Simulation summary

Tl2PdHg2Cl8 (space group No. 12), Ca atom occupying a Tl lattice site, sublattice concentration 1/4 by DFT (PBEsol) (remark: doubtful) → total spin moment per cell 0.333 Bohr magnetons, largest local magnetic moment (spin contribution) 0.387 Bohr magnetons
MgZn3Sn2O8 (space group No. 12), N atom occupying an O lattice site (next to 1 Mg, 2 Sn and 1 Zn), sublattice concentration 1/16 by PBEsol+D3 → total spin moment per cell 0.995 Bohr magnetons, largest local magnetic moment (spin contribution) 0.709 Bohr magnetons